[RPBE//r2SCAN+rVV10] fluorinated m-ZrO2(-111), F areal density 18.0 × 10¹⁴ cm⁻², reaction Zr(hfac)* + 3 F* → Zr vacancy + ZrF3(hfac)(g) at a top Zr atom (originally bonded to 6 F; already out on the surface, 6.4 Å from its lattice site), rebuilt surface, 1.33 nm² simulation cell (remark: not checked against measurements; the surface has many rebuilt forms, and lower ones may exist; the surface is metastable, as it has a lower form): energy to desorb the etch product = -0.09 eV
[RPBE//r2SCAN+rVV10] MnCl2(10-14), reaction MnBr* + Cl* → Mn vacancy + MnClBr(g) at a top Mn atom (originally bonded to 5 Cl), 1.58 nm^2 surface supercell (remark: not checked against measurements): energy to desorb the etch product = 1.02 eV